Computed values

Calculations on K1 Na1 Te1 [No. 189] with HSE06 yield a theoretical Eg^dir of 1.859 eV.
Calculations on In6 O12 W1 [No. 148] (+3% isotropic strain within the (0001) plane) with HSE06 yield a theoretical Eg^dir of 3.568 eV.
Calculations on Cs1 Lu1 O2 [No. 194] with GGA-PBEsol yield a theoretical Eg^dir of 2.860 eV.
Calculations on SrO2 [Cmcm] (on the lattice of CaO2) with DD-r2SCANH yield a theoretical Eg^dir of 6.841 eV.